Calculated properties

When the reaction Mo(cht)(CO)2* + H2 → Mo(cht)(CO)2(H2) (which leaves the surface) on amorphous Al2O3 with 7.2 OH per nm², carrying the product of Mo(cht)(CO)3 → Mo(cht)(CO)2* + CO (1.11 nm² cell, gas at 10 Pa) is calculated with transition-state theory on ωB97M-V//r2SCAN+rVV10 (remark: not checked against measurements; one patch of a glass that a learned potential made; the slab has a lower form), the Arrhenius activation energy of the reaction from the adsorbed state at 250 °C is 0.87 eV, the decadic logarithm of the rate coefficient in s⁻¹ for reaction out of the adsorbed state at 250 °C is 3.5, the log10 of the backward rate constant (s⁻¹) at 250 °C is 9.0, the −kB d ln k_des/d(1/T) of the gaseous product at 250 °C is 0.97 eV, the log10 of the desorption rate constant of the gaseous product in s⁻¹ at 250 °C is 9.2 and the log10 of the reaction probability per surface collision at 250 °C is -9.4.
We ran transition-state theory on r2SCAN+rVV10 on the reaction OH* + aniline → NHPh* + H2O on hydroxyl-covered (-111) face of monoclinic-phase HfO2 with 2.3 singly coordinated and 2.3 bridging OH species per nm² (10 Pa gas pressure, 1.31 nm² cell) (remark: this method missed its lab check on sticking probabilities; a lower path may exist; an unconfirmed saddle; with estimated vibrations) and found that its Arrhenius activation energy of the reaction from the adsorbed state at 250 °C is 1.20 eV, its log10(A / s⁻¹) for the reaction from the adsorbed state at 250 °C is 13.8, its decadic logarithm of the rate coefficient in s⁻¹ for reaction out of the adsorbed state at 250 °C is 2.2, its log10 of the backward rate constant (s⁻¹) at 250 °C is 8.7 and its log10 of the reaction probability per surface collision at 250 °C is -3.3.